DFT results

Q: What does DFT (r2SCAN) give for Mg3PSb (Cmme, orthorhombic) (remark: doubtful: it includes the strain energy of another functional's geometry)?
A: The ΔEf is -0.48 eV per atom.

Task: estimate the SevenNet-l3i5 (machine-learned potential) result for Ga4C (R-3m, rhombohedral).
Answer: ΔEf 0.20 eV per atom

Task: estimate the RPBE+D3 result for NaCl-type tin monoarsenide (remark: doubtful: it includes the strain energy of another functional's geometry).
Answer: ΔEf -0.06 eV per atom

Q: What does DFT (r2SCAN) give for MgHg2 (C2/m, monoclinic) (remark: doubtful: it includes the strain energy of another functional's geometry)?
A: The ΔEf is -0.11 eV per atom.
In experiments on MgHg2 (I4/mmm), the formation enthalpy is -60.5 kJ/mol (298 K, Knudsen effusion mass spectrometry).

Q: What does PBE+D2 give for SiSbAsO7 (P63, hexagonal) (remark: doubtful: it includes the strain energy of another functional's geometry)?
A: The ΔEf is -1.46 eV per atom.

Task: estimate the PET-OMAD-S (machine-learned potential) result for 3R-niobium disulphide (R3m, rhombohedral) (remark: doubtful: it includes the strain energy of another functional's geometry).
Answer: ΔEf -1.12 eV per atom
Measurements on NbS2 (phase not stated) find a formation enthalpy of -356 kJ/mol (298.15 K).

Q: What does r²SCAN+D4 give for antimony(III) sulfide (Sb2S3) (Pnma, orthorhombic) (remark: doubtful: it includes the strain energy of another functional's geometry)?
A: The ΔEf is -0.36 eV per atom.
As measured, it has a formation enthalpy of -151.4 kJ/mol, or -0.3138 eV/atom (stibnite, 298.15 K).

Task: estimate the DFT-PBEsol result for Pb4TeS2Se (Pmmm).
Answer: ΔEf -0.45 eV per atom